HSE06 without spin-orbit coupling, at 300 K run on SnP2Se6 (space group No. 146), carriers: holes finished: m*_DOS,h (HSE06, w/o SOC) = 3.74 m_e
HSE06 without spin-orbit coupling, at 300 K run on Rb3NaTe2 (space group No. 31), carriers: holes finished: m*_DOS,h (HSE06, w/o SOC) = 8.49 m_e
HSE06 without spin-orbit coupling, at 300 K run on Cd2OSe (space group No. 122), carriers: holes finished: m*_DOS,h (HSE06, w/o SOC) = 2.38 m_e